Computed values

## Si2N2O [Cmc21], arsenic hopping between interstitial positions, path: the lowest for long-range travel along one line, charge +1
HSE06 results
remark: a change of spin could lower the barrier; not checked against measurements
migration barrier: 0.70 eV

## amorphous InZnO_x (In/Zn = 1/2), O atom (bonded to 2 In and 1 Zn; 3.19 Å from the defect) at an O vacancy with one H 2.5 Å away (charge -1; as H on metal; the missing O was bonded to 1 In and 3 Zn; the metals nearest to the vacant site are In at 1.6 Å, Zn at 1.8 Å, Zn at 1.8 Å, Zn at 2.1 Å and In at 3.4 Å)
r²SCAN results
remark: such values missed their lab check; a learned potential made the glass; it may ionize in a larger cell; metals trap two of the electrons, and in HSE06 such forms are almost never as stable as charge +1
quadrupole coupling C_Q of ¹⁷O: 2.57 MHz
field-gradient asymmetry η: 0.20

## Mo at the Σ9 (114)[1-10] symmetric tilt grain boundary in fcc Rh, one solute atom per 1.23 nm²
PBEsol results
remark: only its sign in r2SCAN was checked against measurements; the fracture surfaces are metastable
Rice-Wang change in the work of separation per solute atom (negative if embrittling) (solute at its most stable site on either fracture surface): -0.26 eV

## elementary step (CH3)2NNH2* → CH3N(CH2)NH2* + H* on NH-covered Ir(111) with 7.8 preadsorbed NH per nm², 1.03 nm² cell
r²SCAN+rVV10//rev-vdW-DF2 results
remark: the same calculation in rev-vdW-DF2 missed its lab check on clean surfaces' barriers; the layer has a lower arrangement that the search missed; it binds differently on the clean surface
energy of the transition state less that on the clean surface, both relative to the gas: 1.86 eV

## m-HfO2, tungsten on the hafnium site neighboring sulfur on the oxygen site, charge 0, spin 1, on the O site with 3 Hf at a mean 2.08 Å, about C1 symmetry, nucleus: Hf with 7 O at 2.04 to 2.26 Å, 3.35 Å from the atom with the most spin
HSE06 results
remark: hardly checked against measurements for such a metal; the isotropic part lacks core polarization
principal ¹⁷⁷Hf hyperfine value (smallest in size): 5.17 MHz
principal ¹⁷⁷Hf hyperfine value (middle in size): 5.57 MHz
principal ¹⁷⁷Hf hyperfine value (largest in size): 6.08 MHz

## bare Al(111), Cl atom (in AlCl2; bonded to Al, and to Al of the surface) of the adsorbed product of the step AlCl3 → AlCl2* + Cl*, coverage 0.91 per nm²
RPBE ΔSCF on r²SCAN+rVV10 geometries results
remark: not checked against measurements; the product may have lower forms
core-level Cl 2p3/2 binding-energy shift (relative to Cl bonded to Al in gaseous AlCl3, after adding the adsorbate-free surface's work function): -3.26 eV

## the transition state of the gas-phase protolysis IrHF5 + H2 → IrH2F4 + HF, doublet path, step 1 of 2
ωB97X-D3(BJ) results
Ir-F distance (bond that the reaction breaks): 2.01 Å
Ir-F Mayer bond order (bond that the reaction breaks): 0.51
H-H distance (bond that the reaction breaks): 0.90 Å
H-H Mayer bond order (bond that the reaction breaks): 0.61
Ir-H distance (bond that the reaction forms): 3.10 Å
Ir-H Mayer bond order (bond that the reaction forms): 0.10

## the gas-phase dissociative ionization e⁻ + CrO2(OH)(OiPr) → CrO2(OH) + OiPr⁺ (rearranged) + 2 e⁻
B2GP-PLYP-D3(BJ)//ωB97X-D3(BJ) results
remark: not checked against measurements; the double hybrid and the other functionals disagree; spin-contaminated
thermochemical threshold energy at 0 K: 11.67 eV

## amorphous silicon oxycarbide with 9% C and no H (modelled as Si42C10O64), reaction Si-O + CH3OH → Si-OCH3 + H-O of one molecule with one Si-O bond, at one 1.67 Å bond picked for a low transition state, with the attacked Si bonded to 4 O, and the leaving O to 2 Si at an angle of 158° to the bond
transition-state theory on r²SCAN+rVV10 results
remark: not checked against measurements; the glass is a bond-switching model; other bonds change too; may be several orders of magnitude too high; includes the molecule's move from another atom, where it may react more easily; no tunnelling or back reaction
log10 of the rate constant in s⁻¹ (once the molecule is beside the bond, 25 °C): 2.8

## amorphous GaZnO_x (Ga/Zn = 1/1), Ga atom (bonded to 4 O; 3.91 Å from the defect) at an O vacancy holding two H (charge 0; as two H on metals; the missing O was bonded to 2 Ga and 1 Zn; nearest metals Ga at 1.7 Å, Ga at 2.9 Å, Ga at 3.1 Å, Zn at 3.6 Å and Ga at 3.7 Å)
HSE06 on r²SCAN geometries results
remark: such values missed their lab check; a learned potential made the glass; includes a lasting rearrangement of the glass
quadrupole coupling C_Q of ⁷¹Ga: -12.6 MHz

## Al(C2H5)3 on Al/Ni-terminated NiAl(110) with preadsorbed acac (2.4 nm⁻²), 1.64 nm² cell, acac: acetylacetonate
rev-vdW-DF2 results
remark: this method missed its lab check on clean surfaces; the clean surface's cell may differ in width; it binds differently on the clean surface
change in adsorption energy from the clean surface (positive if weaker): 0.49 eV

## bromellite (BeO), hydrogen interstitial defect neighboring boron on the beryllium site, charge 0, Cs symmetry, local vibrational mode: the highest of 3, mainly a stretch of B-H
r²SCAN results
share of the mode's kinetic energy (on the defect's H): 0.94
share of the mode's kinetic energy (on the defect's B): 0.06
angle of the motion from the c axis (for the defect's H): 70 degrees

## zinc-blende ZnSe, antimony on the zinc site, charge +1, no free-carrier scattering, 1e20 defects/cm³
HSE06 (partly with r²SCAN force constants) + T-matrix and Boltzmann transport results
remark: the same calculation in r2SCAN missed its lab check on dopants that give free carriers; from a small supercell, whose images affect the defect strongly
lattice thermal conductivity at 300 K (with only the defect's mass change): 15.4 W/(m K)

## hydroxylated monoclinic ZrO2(-111) carrying 2.3 on-top (terminal) OH, 2.3 bridging OH and 2.3 H2O per square nanometre, etch step *Zr + *OH + HF(g) + HF(g) → *Zr-F + HF(g) + H2O(g) (HF turning OH into H2O, with a second HF as the proton's relay), 1.33 nm² cell
r²SCAN+rVV10 results
remark: the saddle covers only a later part of the step
change in the cell's outward dipole (at the transition state, from the surface before the step): 0.06 e Å

## H-covered Si(001)-2×1, reaction GeH3SiH3(g) + H* → SiH3* + GeH4(g) (exchange with a surface group; the molecule's Si atom gives one of its own H atoms to the leaving group, and takes the surface's) at a surface Ge atom next to Si, 2.36 nm² cell
HSE06-D3(BJ)//r²SCAN+rVV10 with a ωB97M-V cluster correction results
remark: not checked against measurements
activation barrier (from the adsorbed state): 2.14 eV
transition-state energy (relative to the separated reactants): 1.63 eV
reverse barrier (from the adsorbed products): 2.18 eV
overall barrier (largest rise from any state to a later one, desorption included): 2.14 eV

## the transition state of the gas-phase ligand exchange SiHI2CH2CH3 + Zn(C2H5)2 → SiI2(CH2CH3)2 + ZnH(C2H5), singlet path
ωB97X-D3(BJ) results
Si-H distance (breaking bond): 1.58 Å
Si-H Mayer bond order (breaking bond): 0.54
Zn-C distance (breaking bond): 2.15 Å
Zn-C Mayer bond order (breaking bond): 0.43
Si-C distance (forming bond): 2.21 Å
Si-C Mayer bond order (forming bond): 0.62

## MoP(PF3) adsorbed on the Mo/N-terminated (001) surface of β-Mo2N
RPBE//rev-vdW-DF2 results
remark: the same calculation in rev-vdW-DF2 missed its lab check
formation energy (against Mo(s), HF(g), PH3(g) and H2(g)): -2.02 eV

## zinc-blende GaAs, zinc on the gallium site neighboring boron on the gallium site, charge -1, atom: B with 4 As at 2.15 to 2.18 Å, part of the defect
r²SCAN ΔSCF results
remark: such values missed their lab check, which had only other elements; one k-point can split like atoms by about 0.3 eV
core-level B 1s binding-energy shift (relative to B on Ga's site at charge 0): -0.29 eV
initial-state part of the B 1s shift (relative to B on Ga's site at charge 0): -0.30 eV
final-state (screening) part of the B 1s shift (relative to B on Ga's site at charge 0): 0.01 eV

## YF3(010) with a single YF3 unit added, reaction Y(acac)* + F* + Hacac(g) → Y(acac)2* + HF(g) at the added Y atom (originally bonded to 6 F), 1.66 nm² cell
r²SCAN+rVV10 results
remark: not checked against measurements
reaction energy of the ligand's uptake: 0.01 eV

## pristine Ru(0001) slab, band of the wag of NH2 bonded to two Ru (one mode per cell) at the reacting site after the step NH3 → NH2* + H* (NH3 dissociates at a bond to H), 1.0 nm² cell
PBEsol results
remark: not checked against measurements; the product may have lower forms
infrared intensity (per cell, field normal to the surface): 0.1 km/mol

## Al on Mo's site beside a vacancy of S in free-standing monolayer 2H-MoS2
r²SCAN+rVV10 results
remark: not checked against measurements
binding energy (positive if they attract) (between neutral defects): 1.44 eV

## the aqueous cleavage of the Si-Ge bond of SiH2(GeH3)-GeH3 (a cluster model of SiGe) by HF2⁻, 4 further explicit waters, etchant at 1 mol/L, associative path
LC-ωPBE-D3(BJ)/SMD//B3LYP-D4 results
remark: this method missed its lab check; ωB97M-V's barriers for Ge and SiGe are far above those from measured etch rates
Gibbs energy barrier at 25 °C (largest rise from the reactants or any minimum reached first): 104.8 kJ/mol
log10 of the Eyring rate per bond in s⁻¹ (25 °C, 1 mol/L of etchant): -5.6

## extra O atom at an interstitial site near the amorphous HfO2/amorphous SiO2 interface, 1.3 Å into the amorphous HfO2 from interface 1, bonded to 3 Hf at charge +1, bonded to 1 Hf + 1 Si at charge -2
HSE06 results
remark: one site in one model; includes a wider rearrangement of the stack; the defect moves or rebonds away from this site; not converged with the cell's size; its depth differs with its charge; this method missed its lab check
transition level above valence band of amorphous HfO2 (0/-2): 1.56 eV
transition level below conduction band of amorphous HfO2 (0/-2): 3.99 eV
transition level above valence band of amorphous SiO2 (0/-2): 2.37 eV
transition level below conduction band of amorphous SiO2 (0/-2): 5.10 eV

## gas-phase insertion Ni(tmeda)Cl2 + SiF2 → Ni(SiClF2)(tmeda)Cl, tmeda: tetramethylethylenediamine
collision theory for hard spheres 5 Å across results
remark: not checked against measurements; no saddle was found, and the real rate may be far lower; needs a change of spin, so may be far slower; may be far slower at low pressure
log10 of an upper bound on the rate constant in cm³ molecule⁻¹ s⁻¹ (100 °C, triplet path, high-pressure limit): -9.5
log10 of an upper bound on the rate constant in cm³ molecule⁻¹ s⁻¹ (200 °C, triplet path, high-pressure limit): -9.5
log10 of an upper bound on the rate constant in cm³ molecule⁻¹ s⁻¹ (300 °C, triplet path, high-pressure limit): -9.4
log10 of an upper bound on the rate constant in cm³ molecule⁻¹ s⁻¹ (400 °C, triplet path, high-pressure limit): -9.4

## substrate-free film of 7 cation layers cut parallel to (0001) from a wurtzite-type AlN crystal (P63mc), 2×2 cell, with 3 × (OH⁻ added on the positive face and H⁺ added on the negative face), doped with 1 Lu for Al per 33 Å² cell, dopants in the middle layers
PBEsol on r²SCAN+rVV10 geometries results
remark: not checked against measurements; sensitive to the arrangement of H; its sign can depend on which middle layer the dopants took
change on doping in the vacuum-level step (polarization's positive face minus polarization's negative face): -0.13 eV

## gas-phase dissociative electron attachment e⁻ + ScCl2(OtBu) → ScCl(OtBu) + Cl⁻
r²SCAN-D4//ωB97X-D3(BJ) results
remark: not checked against measurements
thermochemical threshold energy at 0 K: 1.73 eV

## W on Ga's site with added H near the interface of amorphous Al2O3 on β-Ga2O3(-201), 7.0 Å into the β-Ga2O3 from interface 1
HISS results
remark: one site in one model; the passivant doesn't stay bonded at the defect; its depth differs with its charge; not checked against measurements
binding energy (positive if bound) relative to a free H atom (charge +2 before and after): 2.17 eV
binding energy (positive if bound) relative to a free H atom (charge +1 before and after): 1.47 eV
binding energy (positive if bound) relative to a free H atom (Fermi level at the VBM of β-Ga2O3): 4.90 eV

## hexagonal GaN, lithium on the gallium site neighboring iron on the gallium site, charge -1, spin 3, about Cs symmetry, nucleus: Li with 3 N at 1.96 to 2.00 Å, part of the defect, 3.21 Å from the atom with the most spin
PBEsol on HSE06 geometries results
remark: a state with opposed spins is lower; not HSE06's ground state; not a gapped ground state in this method
isotropic ⁷Li hyperfine coupling a: 0.56 MHz
axial ⁷Li hyperfine coupling b (A∥ = a + 2b): -0.57 MHz
quadrupole coupling eQVzz/h of ⁷Li: -0.28 MHz
net spin on the atom (in its Voronoi cell): 0.036 electrons

## amorphous Ta2O5 with 4.7 OH groups/nm², N atom (in C6H18N3Ta; bonded to 2 C and Ta; one of 3 alike) of the adsorbed product of the step O-H* + O-Ta(NMe2)4* → (O)2Ta(NMe2)3* + HNMe2 (earlier: Ta(NMe2)5 binds at O-H and loses NMe2 as HNMe2), coverage 0.79 per nm²
r²SCAN on r²SCAN+rVV10 geometries results
remark: one small patch, and a learned potential made the glass; the surface is metastable, as it has a lower form; the product may have lower forms
Bader charge of N (ground state): -1.26 e
Bader charge of N (with the core hole, counting its charge): -1.17 e
adsorbate's gain of Bader electrons with the core hole (which overstates the charge transfer): 0.16
range of the initial-state N 1s shifts over the like atoms (highest less lowest): 0.37 eV

## wurtzite AlN [P63mc], Y on Al's site next to Zr on Al's site, charge 0, spin 1/2, about Cs symmetry, nucleus: Al with 4 N at 1.86 to 1.90 Å, 3.21 Å from the atom with the most spin, mean of 2 alike
DD-PBE0 on HSE06 geometries results
remark: the sign means little, as η is near 1
quadrupole coupling eQVzz/h of ²⁷Al: 2.12 MHz

## gaseous GaMe2(SiCl3), name: dimethyl(trichlorosilyl)gallium
G0W0@ωB97X-D3(BJ)//ωB97X-D3(BJ) results
remark: not checked against measurements
binding energy of occupied level 8 (counted from the highest, with levels of like energy grouped): 14.3 eV
binding energy of occupied level 9 (counted from the highest, with levels of like energy grouped): 14.4 eV
binding energy of occupied level 10 (counted from the highest, with levels of like energy grouped): 14.7 eV
binding energy of occupied level 11 (counted from the highest, with levels of like energy grouped): 17.4 eV
binding energy of occupied level 12 (counted from the highest, with levels of like energy grouped): 22.3 eV
binding energy of occupied level 13 (counted from the highest, with levels of like energy grouped): 25.0 eV

## gaseous MnCp(CO)(N2)⁺, sextet, cation of: carbonyl(cyclopentadienyl)(dinitrogen)manganese
PBE0-D3(BJ)//ωB97X-D3(BJ) results
remark: a ground state's spin is unsure
electronic energy of the quartet relative to the sextet: 0.16 eV